{"formula": "monoclinic Y6As2Te3S", "sg": "C2/m", "xc": "r2SCAN+rVV10", "calculated electronic band gap [eV]": 0.00}